## ordered In0.5Al0.5N (Cm)
PET-OMat-S+D3(BJ) (machine-learned potential) results
volume: 13 Å³ per atom